Calculated properties

Compound  Symmetry  System  Method  Remark  Result
In-doped anatase TiO2 with 4 In substituting for Ti and 2 oxygen vacancies per 8 formula units  -  stress-free C2/m cell, most stable atomic arrangement found  HSE06 on r2SCAN+rVV10 geometries  not checked against measurements; the anatase cell is partly reconstructed  calculated band-gap energy 4.9 eV
low-density a-InGaZnO4 (ρ = 5.53 g/cm³)  -  O atom (bonded to 1 Ga and 2 Zn; 3.42 Å from the defect) at interstitial H (charge +1; as a hydroxyl; nearest metals In at 2.6 Å, Zn at 2.7 Å, In at 2.8 Å, Ga at 3.0 Å and In at 3.1 Å)  r2SCAN meta-GGA  not checked against measurements; a learned potential made the glass; without the cell's charged background, about 0.2 eV higher per unit of positive charge; with the core hole its sign may differ  O 1s binding energy shift in the initial-state approximation, relative to the O mean in the pristine film 0.35 eV; defect-induced initial-state shift in the O 1s binding energy of the same atom 0.00 eV
amorphous SiO2 with 4.1 OH groups/nm²  -  surface O atom (bonded to Si, and to Si of the adsorbate; accepting an H bond from O; 1.2 Å below the adsorbate-free surface's top heavy atom) beside reacted SiH2 (inserted into a surface Si-O bond), areal coverage of 0.69 per square nanometer  r2SCAN+rVV10  one small patch, and a learned potential made the glass; the surface is metastable, as it has a lower form; other products may be lower  O-Si bond distance 1.63 angstrom; O–Si bond length to the adsorbate 1.67 angstrom; acceptor···H separation in the H bond accepted from O–H 1.85 angstrom
Si(001) with an overlayer of Si4O5N2  -  Si atom (bonded to 1 O at 1.65 Å and 3 Si at 2.34 to 2.38 Å; 5.0 Å from the defect's centre; 2.3 Å into the Si from the interface) at interstitial H (charge 0; spin moment 1 μB; 0.4 Å into the Si from the interface) in a stack  PBEsol ΔSCF on HSE06 geometries  atoms' shifts narrowly missed their lab check; one small model of the interface; the mean of any spin-split line; the frozen core made Si's shifts 12% too large in test molecules  ΔEB(Si 2p) referenced to the mean EB inside the Si without the defect 0.45 eV
amorphous In-Ga-O with In:Ga = 1:2  -  O atom (bonded to 3 Ga; to 1 In and 2 Ga without the defect; 2.38 Å from the defect) at an O vacancy holding two H (charge +2; as one H on metal and a hydroxyl; the missing O was bonded to 4 Ga; nearest metals Ga at 1.8 Å, Ga at 2.0 Å, Ga at 2.2 Å, Ga at 2.2 Å and Ga at 3.3 Å)  LAK on r2SCAN geometries  such values missed their lab check; a learned potential made the glass  ¹⁷O quadrupolar coupling constant C_Q -3.36 MHz
monoclinic HfO2  No. 14  interstitial H atom  HSE06 hybrid DFT  -  nearest-neighbor H-O distance (charge state +1) 0.98 angstrom; nearest-neighbor H-Hf distance (charge state -1) 1.98 angstrom
wurtzite GaN with B on 4.17% of the cation sites  -  (0001) film at +3% biaxial strain, one quasi-random Ga46B2N48 cell  r2SCAN+rVV10  not checked against measurements  static dielectric tensor component ε11 = ε22 at constant strain (3 ∥ c) 10.84; static k value along c at fixed strain 10.96
diamond-cubic Si (Fd-3m) with 3.12% of its atoms replaced by Te (1.5×10²¹ cm⁻³)  -  non-SOC calculation, ordered array of neutral impurities, host at its undoped r2SCAN lattice constants  LAK on r2SCAN geometries  the same calculation in HSE06 missed its lab check  calculated Δ(EC − EV) of the pristine host with the same density n of jellium-compensated electrons -0.021 eV; m*e,opt of the undoped host at matched carrier density with jellium compensation 0.390 m_0; bare free-carrier plasmon energy of the impurity-free host with the same number of added electrons in jellium 3.31 eV
gaseous WI⁻  -  quintet, anion of: tungsten monoiodide  ωB97X-D3(BJ)  a ground state's spin is unsure  tungsten–iodine distance 2.689 angstrom
Si(110) surface with each topmost Si atom bonded to one F atom  -  etch step (*Si)(*SiF)2SiF + H2O(g) + H2O(g) → (*Si)(*SiF)2Si(OH) + HF(g) + H2O(g) (H2O replacing F, with a second H2O as the proton's relay), computational cell spanning 1.25 nm² in the surface plane  HSE06-D3(BJ)//r2SCAN+rVV10 with a ωB97M-V cluster correction  r2SCAN+rVV10 missed its lab check on barriers; a higher saddle may lie on the way  reaction barrier measured from the adsorbed initial state 0.94 eV; transition-state energy relative to the separated reactants -0.04 eV; reverse barrier height measured from the adsorbed product state 0.12 eV; overall activation energy (maximum energy rise from any state to any later state, desorption included) 1.18 eV
diamond (C)  -  O substitutional, ground-state configuration in each charge state  r2SCAN meta-GGA  the spin is unsure  ε(+1/0) − Ev 1.47 eV; pressure coefficient of the (+1/0) transition level relative to the valence band maximum 9 meV/GPa; shift per unit pressure of the (+1/0) trap depth measured from the conduction band edge, EC − ET -4 meV/GPa
gaseous CF3O  -  name: trifluoromethoxy radical  ωB97M-V//ωB97X-D3(BJ)  not checked against measurements; DFT may falsely share the charge between the ion's pieces  adiabatic ionization energy (the cation is much stretched) 12.77 eV
aqueous Si–Br bond breaking by H2O with HF as promoter in Si(SiH3)3–Br (cluster model for Si following halogen-based etching)  -  1 M etchant, 3 more waters treated explicitly, direct channel with no intermediate adduct, distinct from the lowest-lying path found  ωB97M-V/C-PCM//B3LYP-D4  this method missed its lab check  Gibbs energy of activation at 25 °C taken as the largest increase from the reactants or any preceding minimum 50.5 kJ mol⁻¹
SiI2CH3(ads) → CH3(ads) + SiI2(ads) on Si-terminated t-MoSi2(112)  -  -  harmonic transition-state theory on rev-vdW-DF2  this method missed its lab check on barriers; a pose with a barely broken bond is lower; only an estimate, as no saddle converged  log10(k_rev/s⁻¹) at 300 °C, per site at unit coverages 1.9
fluorine at the [1-10] tilt Σ3 (112) symmetric coincidence-site-lattice grain boundary in BCC Mo  -  areal solute density 1/0.73 nm⁻²  r2SCAN meta-GGA  this method missed its lab check  solute segregation energy to the lowest-energy site from a substitutional site in bulk Mo (negative if bound) -0.98 eV
dissociation of adsorbed HCHO into adsorbed HCO and adsorbed H on the Si-terminated (021) surface of C49-TiSi2 (indexed with a < c < b)  -  -  rev-vdW-DF2  this method missed its lab check; the surface itself rearranges  activation barrier relative to the adsorbed reactant 1.08 eV
amorphous Si3N4 with 4.3 NH2 and 4.3 NH per nm²  -  reaction [C5H7O2]* + Mo(C6H6)2 → [C5H7O2]Mo(C6H6)* + C6H6 at a full inhibitor layer of acetylacetone (enol) (bound by Hacac + NH2* → C5H7O2* + NH3; 3.4 per nm²), less one molecule per cell,, 1.16 nm² cell  HSE06-D3(BJ)//r2SCAN+rVV10  not checked against measurements; a structure isn't fully relaxed; its edge-sharing tetrahedra may be unusually reactive; one patch of a glass that a learned potential made; the slab has a lower form  overall reaction energy, separated reactants to separated products 0.56 eV
AlN:Ca,V (8.33 and 4.17 cat%, respectively), layered hexagonal structure with the layers fixed flat  -  stress-free, Al42Ca4V2N48 SQS supercell, one configuration  DFT-LDA  not checked against measurements  energy relative to the wurtzite phase 142.7 meV per formula unit
alpha-Al2O3  No. 167  interstitial Na atom, charge +1, defect conc. 1E20 cm-3, w/o free-carrier scattering  r2SCAN + T-matrix and Boltzmann transport  this method missed its lab check on dopants that give free carriers; the defect's scattering is probably a little low  mean phonon-defect scattering rate τ⁻¹ at 2 THz from the force-constant perturbation VK alone 0.23 ns⁻¹; mean phonon-defect scattering rate τ⁻¹ at 3 THz from the force-constant perturbation VK alone 1.2 ns⁻¹; mean phonon-defect scattering rate τ⁻¹ at 4 THz from the force-constant perturbation VK alone 4.3 ns⁻¹; mean phonon-defect scattering rate τ⁻¹ at 6 THz from the force-constant perturbation VK alone 36 ns⁻¹; mean phonon-defect scattering rate τ⁻¹ at 8 THz from the force-constant perturbation VK alone 120 ns⁻¹; mean phonon-defect scattering rate τ⁻¹ at 12 THz from the force-constant perturbation VK alone 160 ns⁻¹
TaN(100) (cubic, clean, distorted)  -  surface Ta atom (bonded to 5 N, and to O of the adsorbate; 0.5 Å below the adsorbate-free surface's top heavy atom; one of 2 alike) beside intact adsorbed O2, areal coverage of 0.65 per square nanometer  RPBE ΔSCF on r2SCAN+rVV10 geometries  its lab check passed, but had no case like this; the thin slab distorts; the surface is metastable, as it has a lower form; the slab is probably too thin, so it may be 0.4 eV off; at best metastable, as a reacted form is lower  Ta 4f7/2 CLS relative to the substrate component -0.16 eV
gaseous InMe3(CO)⁺  -  doublet, cation of: carbonyltrimethylindium  ωB97X-D3(BJ)  -  stockholder (Hirshfeld) charge on In 0.69 e; least positive Hirshfeld group charge among the methyl ligands -0.04 e; highest signed partial charge on one Me ligand (Hirshfeld partitioning) 0.21 e; Hirshfeld partial charge on the carbonyl (CO) ligand 0.18 e; spin population (Hirshfeld) of the indium atom 0.13; minimum Hirshfeld spin population of an individual coordinated methyl group 0.04
gas-phase dissociative ionization e⁻ + Mo(EtCp)2H2 → Mo(EtCp)2H⁺ + H + 2 e⁻  -  -  PBE0-D3(BJ)//ωB97X-D3(BJ)  not checked against measurements; a ground state's spin is unsure  thermochemical threshold at 0 K 8.45 eV
amorphous In-Ga-Zn oxide (In:Ga:Zn = 1:1:4)  -  O atom (bonded to 2 Ga and 1 Zn; 2.72 Å from the defect) at interstitial H (charge -1; as a hydroxyl; nearest metals Zn at 2.4 Å, Zn at 2.5 Å, Ga at 2.5 Å, Ga at 2.8 Å and In at 3.2 Å)  HSE06 on r2SCAN geometries  such values missed their lab check; a learned potential made the glass; it may ionize in a larger cell; metals trap two of the electrons, and in HSE06 such forms are almost never as stable as charge +1; includes a lasting rearrangement of the glass  ¹⁷O quadrupolar coupling constant C_Q 5.83 MHz
amorphous sp²-bonded BN  -  one H2 molecule, at one cell's lowest site, centred 2.99 Å from the nearest atom of the undisturbed glass, closest contact H to B 2.95 Å  r2SCAN+rVV10  not checked against measurements; the glass is a bond-switching model; for the intact gas, which may also react with the glass  gas insertion energy E_ins (w.r.t. the free gas, negative for binding) -0.19 eV; ZPE correction to the solution energy 0.05 eV
second activated complex formed as HF acts with H3O⁺ to break the Si–O bond of Si(OSiH3)(OH)2-OH (a cluster mimicking SiO2) in aqueous solution  -  3 further explicit waters, etchant at 1 mol/L, its parts already together, associative path; at this point: Si-O breaks  B3LYP-D4/C-PCM  -  Si-O bond distance (bond to the leaving group) 2.309 angstrom; abs(ν_imag) 154 1/cm
amorphous-phase HfSiO4  -  one triplet O2 molecule, at rest in the deepest energy well of a single cell, centered 3.1 Å from the closest atom of the undisturbed matrix, with a closest contact of 2.78 Å between O and Hf  r2SCAN+rVV10  a learned potential made the glass; bonds of the glass change; the search can miss sites where the gas takes an electron or reacts  net charge of the molecule from Bader analysis -0.02 e; spin population on the molecule normalised to that of the free molecule 0.99; intramolecular bond length 1.224 angstrom; maximum host-atom displacement 0.77 angstrom; glass strain energy 0.05 eV
Sb_2O≡Ga• centre near the interface of Al2O3 on Ga-terminated GaSb(001)  -  0.0 Å into the GaSb from interface 1, its upper cation-terminated (001) face against Al2O3  r2SCAN meta-GGA  one site in one model; shallow levels aren't counted  most stable defect charge state with the Fermi energy at the valence-band maximum of GaSb 1 e; stable charge state for the Fermi level at the GaSb conduction band minimum -1 e
InPd2Hf2  No. 127  r2SCAN-relaxed structure  DFT (PBEsol)  -  product of bulk resistivity and electron mean free path for current along a, with constant mean free path 32.2 ×10⁻¹⁶ Ω m²; ρ₀λ product along c (constant mean free path approximation) 8.23 ×10⁻¹⁶ Ω m²; resistivity scaling figure of merit ρλ (constant-λ approximation, from orientation-averaged σ) 16.3 ×10⁻¹⁶ Ω m²
neutral Ar atom interacting with a neutral I atom in vacuum  -  most stable electronic state found within the spin-unrestricted approach  scalar-relativistic r2SCAN  -  net number of unpaired electrons at 0.3 Å 3; net number of unpaired electrons at 0.35 Å 3; net number of unpaired electrons at 0.4 Å 1; net number of unpaired electrons at 0.45 Å 1; net number of unpaired electrons at 0.5 Å 3; net number of unpaired electrons at 0.6 Å 3
Co on Mo's site in free-standing monolayer 2H-MoS2  -  -  HSE06 hybrid DFT  a hybrid suits the metal reservoir poorly; not checked against measurements  defect formation energy in the neutral charge state, with chemical potentials set by hcp Co and bcc Mo 4.47 eV
gas-phase reaction GaMe2(hmds) → GaMe2 + hmds  -  hmds: bis(trimethylsilyl)amido  a collision-limit estimate on CCSD(T)//PBE0-D3(BJ)  not checked against measurements  upper limit of log10 k∞ (k∞ in s⁻¹) at 200 °C -25.1; upper limit of log10 k∞ (k∞ in s⁻¹) at 300 °C -17.2; upper limit of log10 k∞ (k∞ in s⁻¹) at 400 °C -11.6
O_i in a-In-Zn-O (In:Zn = 5:1)  -  site hosting a peroxo group at defect charge 0, one O having In neighbors at 2.11 and 2.27 Å, its partner Zn at 2.15 Å and In at 2.23 and 2.23 Å  HSE06 hybrid DFT  a learned potential made the glass; not checked against measurements, and a related check on crystals missed; the RPA puts such levels lower in energy; one site in one model  Ec − ε(0/-2) 0.29 eV